First-principles data

| crystal | space group | case | theory | density of states within about 0.4 eV of the Fermi level [states/eV per atom] |
|---|---|---|---|---|
| tetragonal CaIrAl4Si2 | P4/mmm | silicon-site nickel, 1 in 8 | SG4 | 0.284 |
| B1 columbium carbide | - | niobium-site yttrium, 1 in 27 | r2SCAN | 0.353 |